DFT results

1. 4H-silicon carbide, technetium replacing silicon, 4H polytype, charge -1, on the Si site with 4 C at 1.89 to 1.90 Å, atom: Si with 4 C at 1.83 to 1.90 Å, 3.1 Å from the defect: r²SCAN ground-state Bader charge of Si 2.74 e, defect-induced change in the Bader charge on silicon 0.00 e